DFT results

hybrid DFT (HSE06) gives SrAg3Al2 (P6/mmm) (+3% uniaxial strain along [0001]) a volume per atom of 21.4 Å³/atom.
hybrid DFT (HSE06) predicts that Al₃Ga₂BAs₆ (Cm, no. 8) (+1.2% biaxial strain in the (010) plane) has a calculated E_gap of 1.26 eV.
DFT (LDA) gives PSeCl (P2₁/m, no. 11) an extinction coefficient k at 193 nm of 2.067.
DFT (r2SCAN) gives AlNi₅Mn (P4/mmm, no. 123) (remark: not the ground state; doubtful) a G_VRH of 51.51 GPa, a modulus of elasticity (Hill average) of 139.1 GPa, a maximum phonon frequency at Γ (simulation cell) of 406.4 cm⁻¹, a VRH Poisson's ratio of 0.350, a longitudinal sound velocity v_l (polycrystalline) of 5.498 km/s and a transverse sound velocity v_t of the polycrystalline aggregate of 2.642 km/s.